1. Ba2TiSnO6 (space group Fm-3m): r2SCAN+SOC atomic volume 13.4 Å³ per atom
2. UIrAl (10-10) (space group P-62m), 11.8 Å thick film: r2SCAN meta-GGA density of states within about 0.2 eV of the Fermi energy 0.833 states/eV per atom, spin polarization ratio near the Fermi energy 29.65 %, maximum spin magnetic moment on a single atom 2.504 Bohr magnetons
3. BaPt2Ga2 (space group P4/nmm), neutral Pt vacancy (5-fold site), 30-atom host supercell, chemical potentials taken from the elemental phases: r2SCAN+SOC (remark: doubtful: it includes the strain energy of another functional's geometry) E_f 1.95 eV
4. BaSr2O3 (100) (space group Immm), 7.4 Å thick film: HISS ionization potential 4.08 eV
5. InCrO3 (100) (space group Pnma), 10.7 Å thick film: HSE06 hybrid DFT (remark: not the ground state) net magnetic moment μ 0.60 μ_B/atom
6. Ca6Pd5Ag (space group Cmmm), neutral Pd vacancy (site 3 of 3), 36-atom supercell: r2SCAN meta-GGA density of states within about 0.4 eV of the Fermi energy 0.339 states/eV per atom
7. Zr8In2C3N3 (space group P-3m1), neutral C vacancy (site 1 of 2), 48-atom host supercell, chemical potentials taken from the elemental phases: r2SCAN meta-GGA E_f 2.12 eV
8. ScPdAu4, (010) film, roughly 9 angstroms thick, using the ordered phase's crystallographic axes: r2SCAN meta-GGA density of states within about 0.2 eV of the Fermi energy 0.488 states/eV per atom
9. Ti4AlSiC2 (space group P-6m2), neutral C self-interstitial, 32-atom host supercell, chemical potentials taken from the elemental phases: r2SCAN meta-GGA E_f 1.19 eV
10. AgCl (space group R3m), (11-20) surface, 8.4 Å film: HISS (remark: doubtful: it includes the strain energy of another functional's geometry) surface formation energy 0.20 J/m²
11. Rb2RhF6 (11-20) (space group P-3m1), 11.8 Å thick film: r2SCAN+D3(BJ) EA 6.09 eV
12. Ru2NiAl3 (space group P4/mmm): r2SCAN+rVV10 atomic volume 12.7 Å³ per atom
13. Hf3AuN (space group R-3m): DFT (PBEsol) density of states within about 0.4 eV of the Fermi energy 0.558 states/eV per atom
14. VTaO4 (space group I-4m2), neutral O vacancy (next to 1 Ta and 2 V), 30-atom supercell: r2SCAN meta-GGA density of states within about 0.4 eV of the Fermi energy 0.209 states/eV per atom, spin polarization ratio near the Fermi energy 72.78 %, total spin magnetic moment of the cell 11.52 Bohr magnetons, maximum spin magnetic moment on a single atom 1.863 Bohr magnetons
15. ScIrCoIn (110) (space group F-43m), 8.9 Å thick film: DFT-LDA density of states within about 0.2 eV of the Fermi energy 0.826 states/eV per atom
16. Zr3TaSi2 (space group Fmm2), W incorporated on the Ta sublattice, site fraction 1/6: HSE06 hybrid DFT density of states within about 0.4 eV of the Fermi energy 0.366 states/eV per atom